Calculated properties

Task: estimate the PET-MAD-S 1.6 (machine-learned potential) result for rhombohedral In$_{3}$GaSb$_{4}$ (R3m, rhombohedral) (+2.25% axial strain in the [0001] direction).
Answer: strain energy 3.801 meV per atom and uniaxial stress σ (positive in tension) 1.628 GPa

Q: What does LDA give for a sheet of GeSb2SeTe3 (+1% uniaxial strain along a shortest lattice vector)?
A: The strain energy is 0.610 meV per atom and the σ$_{2D}$ (uniaxial, tensile positive) is 0.944 N/m.

Task: estimate the LDA result for 1T-HfS2 (P-3m1) (-1.5% biaxial strain in the (0001) plane, other dimensions held).
Answer: strain energy 5.978 meV per atom and mean in-plane stress σ$_{∥}$ (positive = tensile) -2.897 GPa

Q: What does PBEsol give for rhombohedral ScGaN$_{2}$ (R$\bar{3}$m, rhombohedral) ((0001) in-plane biaxial strain of +1%)?
A: The strain energy is 3.235 meV per atom and the mean in-plane stress σ$_{∥}$ (positive = tensile) is 4.967 GPa.

Task: estimate the PET-OMat-S (machine-learned potential) result for monoclinic Ni$_{3}$Ag$_{3}$Sn$_{2}$ (Pm, monoclinic) ((001) in-plane biaxial strain of +2.4%).
Answer: strain energy 7.566 meV per atom and mean in-plane stress σ$_{∥}$ (positive = tensile) 2.902 GPa

Q: What does SevenNet-0 (machine-learned potential) give for Mg2GeSiO6 (R3) (+2% biaxial strain in the (0001) plane)?
A: The strain energy is 10.50 meV per atom and the mean in-plane stress σ$_{∥}$ (positive = tensile) is 8.550 GPa.

Task: estimate the PBEsol result for orthorhombic PbSnSSe (Pmm2, orthorhombic) (-1.5% axial strain in the [001] direction).
Answer: strain energy 0.907 meV per atom and uniaxial stress σ (positive in tension) -0.662 GPa

Q: What does rev-vdW-DF2 give for rhombohedral graphite (C) (R-3m) (-0.75% biaxial strain in the (0001) plane)?
A: The strain energy is 4.007 meV per atom and the mean in-plane stress σ$_{∥}$ (positive = tensile) is -9.702 GPa.